LaCoSi3 (space group I4mm), (101) surface, ending in La over Si by DFT-r2SCAN => electron work function 1.91 eV
TiRhIrZn (111) (space group F-43m), top layer Ti, then Ir by DFT-r2SCAN => electron work function 3.30 eV